{"compound": "hydroxylated (1̄11) surface of monoclinic HfO₂ (2.3 terminal OH/nm², 2.3 bridging OH/nm², 2.3 H₂O/nm²)", "system": "surface O atom (bonded to Hf, and to Si of the adsorbate; accepting an H bond from O; 0.3 Å below the adsorbate-free surface's top heavy atom) beside the adsorbed product of the step O-H* + SiH3(NiPr2) → O-SiH3* + HNiPr2, coverage = 0.76/nm2", "method": "r2SCAN ΔSCF on r2SCAN+rVV10 geometries", "remark": "its lab check passed, but had no case like this; the product may have lower forms", "core-level O 1s binding energy (from the vacuum level of the adsorbate-free surface, calibrated to one measured line) [eV]": 535.64, "core-level O 1s binding-energy shift (relative to the substrate's own line) [eV]": 0.90, "initial-state part of the O 1s shift (relative to the substrate's own line) [eV]": 0.20, "final-state (screening) part of the O 1s shift (relative to the substrate's own line) [eV]": 0.70}
{"compound": "(010)-oriented monoclinic HfO₂ between (110)-oriented molybdenum electrodes with an additional 5.6 oxygen atoms per square nanometre", "system": "O atom (bonded to 3 Hf at 2.06 to 2.17 Å and 1 Mg at 2.28 Å; bonded to the added Mg; 4.4 Å into the monoclinic HfO2(010) from the electrode's outer plane) at Mg on Hf's site (3.2 Å into the monoclinic HfO2(010) from the electrode's outer plane) in a stack", "method": "PBEsol ΔSCF on r2SCAN geometries", "remark": "atoms' shifts narrowly missed their lab check; one small model of the interface; the oxide's binding energies are probably too high", "core-level O 1s binding energy (from the Fermi level, calibrated to one measured line) [eV]": 530.85}
{"compound": "hydroxylated monoclinic ZrO2(001), with 7.5 bridging OH per nm²", "system": "O atom (in C2H3O2; bonded to C; accepting 2 H bonds from O) of reacted acetic acid (split into C2H3O2 (on Zr) and H (on O)), coverage 0.93 per nm²", "method": "HSE06 ΔSCF on r2SCAN+rVV10 geometries", "remark": "its lab check passed, but had no case like this; other products may be lower", "core-level O 1s binding energy (from the vacuum level of the adsorbate-free surface, calibrated to one measured line) [eV]": 536.54, "core-level O 1s binding-energy shift (relative to the substrate's own line) [eV]": 1.49}
{"compound": "β-Si3N4(0001) with 6.0 NH2 and 6.0 NH per nm²", "system": "O atom (in a molecule with no bond to the surface; bonded to H and C; accepting an H bond from N, donating an H bond to N) of intact adsorbed EtCOOH, coverage 0.67 per nm²", "method": "PBEsol ΔSCF on r2SCAN+rVV10 geometries", "remark": "its lab check passed, but had no case like this", "core-level O 1s binding energy (from the vacuum level of the adsorbate-free surface, calibrated to one measured line) [eV]": 536.68}
{"compound": "hydroxylated (0001) surface of hexagonal La₂O₃ with 10.0 OH groups per nm²", "system": "surface O atom (bonded to O and 5 La; 3.4 Å below the adsorbate-free surface's top heavy atom) beside reacted Cl2 (split into 2 × Cl (on La)), coverage = 0.83/nm2", "method": "HSE06 ΔSCF on r2SCAN+rVV10 geometries", "remark": "its lab check passed, but had no case like this; one of several forms of this termination; the surface is metastable, as it has a lower form; other products may be lower; a little less sure, as it converged slowly", "core-level O 1s binding energy (from the vacuum level of the adsorbate-free surface, calibrated to one measured line) [eV]": 534.95}
{"compound": "α-cristobalite SiO₂(101) slab terminated by 2.4 Me3SiO and 2.4 OH groups per nm² of surface", "system": "surface O atom (bonded to H and Si, and to Si of the adsorbate; 3.2 Å below the adsorbate-free surface's top heavy atom) beside intact adsorbed SiF2, coverage = 0.61/nm2", "method": "r2SCAN ΔSCF on r2SCAN+rVV10 geometries", "remark": "its lab check passed, but had no case like this; one of several forms of this termination; at best metastable, as a reacted form is lower", "core-level O 1s binding energy (from the vacuum level of the adsorbate-free surface, calibrated to one measured line) [eV]": 538.96, "core-level O 1s binding-energy shift (relative to the substrate's own line) [eV]": 1.70, "initial-state part of the O 1s shift (relative to the substrate's own line) [eV]": 1.64, "final-state (screening) part of the O 1s shift (relative to the substrate's own line) [eV]": 0.06}
{"compound": "hydroxylated wurtzite ZnO(0001), with 5.6 bridging OH per nm²", "system": "surface O atom (bonded to H and Zn, and to Hf of the adsorbate; donating an H bond to O; 0.6 Å above the adsorbate-free surface's top heavy atom) beside the adsorbed product of the step O-H* + Hf(NMe2)4 → O-Hf(NMe2)3* + HNMe2, coverage 0.92 per nm²", "method": "HSE06 ΔSCF on r2SCAN+rVV10 geometries", "remark": "its lab check passed, but had no case like this; the slab has an unscreened polarization field; the slab's own field lowers the top's lines by roughly 0.2 eV against the substrate's; the product may have lower forms", "core-level O 1s binding energy (from the vacuum level of the adsorbate-free surface, calibrated to one measured line) [eV]": 534.27, "core-level O 1s binding-energy shift (relative to the substrate's own line) [eV]": 1.16}
{"compound": "hydroxylated α-Al₂O₃(0001) slab carrying 15.3 bridging OH groups per square nanometer of surface", "system": "surface O atom (bonded to H and 2 Al, and to Ta of the adsorbate; donating 2 H bonds to O; level with the adsorbate-free surface's top heavy atom) beside the adsorbed product of the step O-H* + O-TaCl4* → (O)2TaCl3* + HCl (earlier: TaCl5 binds at O-H and loses Cl as HCl), coverage = 0.73/nm2", "method": "PBEsol ΔSCF on r2SCAN+rVV10 geometries", "remark": "its lab check passed, but had no case like this; the product may have lower forms", "core-level O 1s binding energy (from the vacuum level of the adsorbate-free surface, calibrated to one measured line) [eV]": 536.18, "core-level O 1s binding-energy shift (relative to the substrate's own line) [eV]": 1.84}